When the reaction O-H* + Ta(NMe2)5 → O-Ta(NMe2)4* + HNMe2 (first ligand exchange) on hydroxylated α-Al$_{2}$O$_{3}$(0001) surface (15.3 bridging OH nm⁻²) (1.37 nm² slab cell) is calculated with transition-state theory on r²SCAN+rVV10 (remark: this method missed its lab check on barriers), the log10 k (s⁻¹) for barrier crossing from the adsorbed state, 100 °C is -2.4, the log10 k (s⁻¹) for barrier crossing from the adsorbed state, 200 °C is 0.9, the log10 k (s⁻¹) for barrier crossing from the adsorbed state, 300 °C is 3.1 and the log10 k (s⁻¹) for barrier crossing from the adsorbed state, 400 °C is 4.6.
When dichlorobis(cyclopentadienyl)hafnium adsorbed on a full inhibitor layer of bis(dimethylamino)dimethylsilane (bound by SiMe2(NMe2)2 + H* → SiC4H12N* + C2H7N; 1.7 per nm²), less one molecule per cell, on a-HfO$_{2}$ with a surface OH coverage of 6.7 per nm² (lateral cell area: 1.19 nm²) is calculated with ωB97M-V//r²SCAN+rVV10 (remark: not checked against measurements; one patch of a glass that a learned potential made), the adsorption energy for molecular (undissociated) adsorption, negative if favorable is -1.46 eV.
When an O atom (bonded to 4 In; 2.53 Å from the defect) at interstitial H (charge -1; as H on metal; nearest metals In at 1.9 Å, In at 2.0 Å, In at 3.2 Å, In at 3.4 Å and In at 3.5 Å) in amorphous In-Ga-O with In:Ga = 3:1 is calculated with HSE06 on r²SCAN geometries (remark: such values missed their lab check; a learned potential made the glass; usually not the lowest form at this charge), the ¹⁷O QCC (C_Q) is -2.94 MHz.
When gaseous P(NH2)2 (name: diamidophosphorus) is calculated with ωB97X-D3(BJ), the zero-point energy correction is 1.438 eV, the lowest harmonic wavenumber ν̃_min is 230 cm^-1 and the largest harmonic wavenumber is 3673 cm^-1.
When gaseous Rh(NH3) (name: amminerhodium) is calculated with ωB97X-D3(BJ), the Rh partial atomic charge (Hirshfeld) is -0.19 e, the Hirshfeld partial charge of the ammonia ligand is 0.19 e, the Hirshfeld spin population on the Rh atom is 1.01 and the spin population on the ammine ligand from Hirshfeld analysis is -0.01.
When the gas-phase ligand exchange SiHCl3 + Si2H6 → SiH2Cl2 + SiH3SiH2Cl is calculated with transition-state theory with Eckart tunneling on PBE0-D3(BJ)//ωB97X-D3(BJ) (remark: not checked against measurements), the log10 k at 100 °C (high-pressure limit, k in cm³ molecule⁻¹ s⁻¹) is -37.3, the log10 k at 200 °C (high-pressure limit, k in cm³ molecule⁻¹ s⁻¹) is -32.4, the log10 k at 300 °C (high-pressure limit, k in cm³ molecule⁻¹ s⁻¹) is -29.1 and the log10 k at 400 °C (high-pressure limit, k in cm³ molecule⁻¹ s⁻¹) is -26.8.
We ran r²SCAN with HSE06 band edges + a polaron self-interaction correction on C incorporated on the Hf sublattice in hafnium zirconium oxide HfZrO$_{4}$ (P2$_{1}$, #4) (atomically ordered alloy, growth limit most favourable to defect formation, carbon and hafnium chemical potentials of -1.89 and -9.21 eV, respectively, measured from the elements) (remark: not checked against measurements) and found that its formation energy E$_{f}$ of the defect with charge +1 for a Fermi level at the top of the valence band is 1.04 eV.
We ran HSE06 on r²SCAN geometries on a Zn atom (bonded to 4 O; 3.21 Å from the defect) at interstitial H (charge -1; as H on metal; nearest metals Zn at 1.6 Å, Zn at 1.9 Å, Zn at 2.6 Å, Ga at 2.8 Å and Zn at 3.2 Å) in amorphous In-Ga-Zn oxide (In:Ga:Zn = 1:1:2) (remark: such values missed their lab check; a learned potential made the glass; usually not the lowest form at this charge) and found that its ⁶⁷Zn quadrupole coupling constant (C_Q) is 13.5 MHz.
When the reaction [C2H5O]* + MoCl5 → Cl* + [C2H5O]MoCl4 at a full inhibitor layer of ethanol (bound by EtOH + OH* → C2H5O* + H2O; 5.6 per nm²) on Cu2O(100) with 5.6 bridging OH per nm² (a model of copper's native oxide) (1.43 nm² cell) is calculated with optB88-vdW//r²SCAN+rVV10 (remark: not checked against measurements; from a constrained structure, not a true saddle), the transition-state energy referenced to the reactants at infinite separation is 0.04 eV.
We ran r2SCAN on an O atom (bonded to 2 In, 1 Ga and 1 Zn; 3.70 Å from the defect) at interstitial H (charge -1; as H on metal; nearest metals Zn at 1.7 Å, In at 1.9 Å, Zn at 2.3 Å, In at 2.7 Å and In at 3.3 Å) in amorphous indium gallium zinc oxide with an atomic ratio of In:Ga:Zn = 3:1:1 (remark: not checked against measurements; a learned potential made the glass; usually not the lowest form at this charge; includes a lasting rearrangement of the glass; without the cell's charged background, about 0.2 eV higher per unit of positive charge; with the core hole its sign may differ) and found that its O 1s binding energy shift in the initial-state approximation, relative to the O mean in the pristine film is 0.16 eV and its defect-induced initial-state shift in the O 1s binding energy of the same atom is -0.04 eV.
We ran ωB97M-V without VV10//ωB97X-D3(BJ) on gaseous Ru(CO) (name: carbonylruthenium) (remark: not checked against measurements) and found that its mean static electronic polarisability is 8.11 Å³.
When the aqueous cleavage of the Ti-N bond of Ti(OH)3-NHTi(OH)3 (a cluster model of the oxidised surface of a nitride of Ti) by HO2⁻ (keeping its O-O bond) (3 further explicit waters, etchant at 1 mol/L, a path on which the metal first binds the new group) is calculated with LC-ωPBE-D3(BJ)/SMD//B3LYP-D4 (remark: this method missed its lab check; includes the metal's uptake of water; the metal may hold too few waters; forms with a further bridge, which can be much lower, were left out), the free energy of the pre-reaction complex with respect to the isolated reactants at 25 °C is -56.8 kJ mol⁻¹, the Gibbs free energy change at 25 °C from the separated reactants to transition state 1 (Ti-O bond-forming step) is -35.6 kJ mol⁻¹, the Gibbs free energy of the first intermediate (bond intact, new non-water ligand on the metal) relative to the separated reactants at 25 °C is -48.3 kJ mol⁻¹, the free energy of the second transition state (2 hydrogen transfers) with respect to the isolated reactants at 25 °C is -33.6 kJ mol⁻¹, the relative Gibbs energy ΔG of INT2 (bond uncleaved, incoming non-water group bound to the metal, 25 °C, separated reactants as zero) is -55.0 kJ mol⁻¹ and the Gibbs free energy change from the isolated reactants to transition state 3 (titanium–nitrogen bond scission) at 25 °C is -49.0 kJ mol⁻¹.